DFT results

Co₅Pd₃ (C2/m), -4.5% uniaxial strain along [010] by PET-OMat-S (machine-learned potential) => strain energy per atom 22.65 meV per atom, applied uniaxial stress (σ > 0 for tension) -13.67 GPa
B27 TiSi, +2.4% biaxial strain in the (100) plane, other dimensions held by PET-OMAD-S (machine-learned potential) => strain energy per atom 18.13 meV per atom, ⟨σ_∥⟩ (tension positive) 7.828 GPa
laitakarite (Bi₄Se₃) (R-3m), +1% biaxial strain in the (11-20) plane by GFN1-xTB (tight binding) => strain energy per atom 2.105 meV per atom, ⟨σ_∥⟩ (tension positive) 1.166 GPa
Li4MnCo3O8 (R-3m), -1% biaxial strain in the (0001) plane by PET-OMat-S (machine-learned potential) => strain energy per atom 1.885 meV per atom, ⟨σ_∥⟩ (tension positive) -3.642 GPa
Ti₂PtNiSi₂ (P2₁/m), +1.12% shear strain between [100] and [010] by MACE-MPA-0 (machine-learned potential) => strain energy per atom 0.700 meV per atom, shear component of the stress tensor 1.414 GPa
tetragonal LaOCl (P4/nmm), +3% biaxial strain in the (100) plane by PBE => strain energy per atom 11.41 meV per atom, ⟨σ_∥⟩ (tension positive) 3.010 GPa
GaAl2As3 (P3m1), -1.2% biaxial strain in the (0001) plane by PBE => strain energy per atom 3.286 meV per atom, ⟨σ_∥⟩ (tension positive) -1.889 GPa
trigonal Te, -1.5% biaxial strain in the (0001) plane by PBEsol+D3 => strain energy per atom 2.972 meV per atom, ⟨σ_∥⟩ (tension positive) -0.936 GPa
ordered In₀.₅Ga₀.₅N (Cm), +2.4% biaxial strain in the (010) plane, other dimensions held by GFN1-xTB (tight binding) => strain energy per atom 10.55 meV per atom, ⟨σ_∥⟩ (tension positive) 4.489 GPa
BeZnO₂ (P3m1), +1.5% biaxial strain in the (0001) plane by PET-MAD-S 1.6 (machine-learned potential) => strain energy per atom 3.534 meV per atom, ⟨σ_∥⟩ (tension positive) 3.980 GPa
CoAgCu (P3m1), +1.5% shear strain between [11-20] and [0001] by PET-OMat-S (machine-learned potential) => strain energy per atom 0.356 meV per atom, shear component of the stress tensor 0.551 GPa
tetragonal Fe₂As, +1.5% biaxial strain in the (001) plane by PET-OMat-S (machine-learned potential) => strain energy per atom 2.848 meV per atom, ⟨σ_∥⟩ (tension positive) 2.223 GPa
CdZnSSe (P3m1), +2% biaxial strain in the (0001) plane, other dimensions held by PET-OMat-S (machine-learned potential) => strain energy per atom 6.843 meV per atom, ⟨σ_∥⟩ (tension positive) 2.106 GPa
Ga₅AlAs₆ (C222), +2% biaxial strain in the (001) plane by MACE-MPA-0 (machine-learned potential) => strain energy per atom 4.881 meV per atom, ⟨σ_∥⟩ (tension positive) 1.605 GPa
CrW2CN2 (Amm2), -1% uniaxial strain along [100] by PET-OMat-S (machine-learned potential) => strain energy per atom 2.325 meV per atom, applied uniaxial stress (σ > 0 for tension) -7.613 GPa
BiSbSe₃, 2D form, -2% biaxial strain in its plane by PET-MAD-S 1.6 (machine-learned potential) => strain energy per atom 5.613 meV per atom, average in-plane stress σ_2D (+ tensile, − compressive) -1.586 N/m
Sc₂InGaSe₆ (R3), +2% biaxial strain in the (0001) plane by SevenNet-0 (machine-learned potential) => strain energy per atom 5.413 meV per atom, ⟨σ_∥⟩ (tension positive) 1.748 GPa
zincblende Si₀.₅Ge₀.₅, +1.5% biaxial strain in the (001) plane by PBE => strain energy per atom 4.339 meV per atom, ⟨σ_∥⟩ (tension positive) 2.057 GPa
Sb₂Te₃, 2D form, +1.5% biaxial strain in its plane by MACE-MPA-0+D3(BJ) (machine-learned potential) => strain energy per atom 2.822 meV per atom, average in-plane stress σ_2D (+ tensile, − compressive) 0.934 N/m
NaBaZrBiO6 (F-43m), -2.4% biaxial strain in the (001) plane by PET-MAD-S 1.6+D3(BJ) (machine-learned potential) => strain energy per atom 20.01 meV per atom, ⟨σ_∥⟩ (tension positive) -9.692 GPa
Sn2GeSi (R3m), +3.6% biaxial strain in the (0001) plane, other dimensions held by PBEsol => strain energy per atom 29.20 meV per atom, ⟨σ_∥⟩ (tension positive) 4.141 GPa
CdCl₂ (R-3m), +3% biaxial strain in the (0001) plane by PBE+D4 => strain energy per atom 8.688 meV per atom, ⟨σ_∥⟩ (tension positive) 1.796 GPa
wurtzite AlSb, -1.5% biaxial strain in the (10-10) plane by PET-MAD-S 1.6+D3(BJ) (machine-learned potential) => strain energy per atom 4.247 meV per atom, ⟨σ_∥⟩ (tension positive) -1.612 GPa
ordered GaAs₀.₈Sb₀.₂ (Cm), +3% uniaxial strain along [010] by PBEsol => strain energy per atom 6.504 meV per atom, applied uniaxial stress (σ > 0 for tension) 2.829 GPa